formula; symmetry; system; method; remark; maximum spin magnetic moment on a single atom [μ_B]; experiment
manganese sulfide; #36; -; PBEsol; -; 3.803; MnS (α, Fm-3m): ordered moment 5 μB (for Mn, low temperature, neutron diffraction)
Mg3Nb6O11; #164; Rh-for-Mg substitution (4-fold site), 1 in 6; r2SCAN; doubtful; 1.683; -
FeAsO4; Pmn21; (100) surface, 11.6 Å film; r2SCAN; not the ground state; 4.155; -
3R-silver aluminate; -; As-for-Ag substitution, 1 in 7; r2SCAN+rVV10; doubtful: differences from other cells or methods may come from unequal k-meshes, smearings or other settings; 0.402; -